At the MACE-MPA-0 (machine-learned potential) level, Pt2CuZn in Pmmm shows an average volume per atom of 14 A^3/atom.
According to HSE06, HfRh$_{2}$Cu in P4/mmm, No. 123 has an average volume per atom of 15 A^3/atom.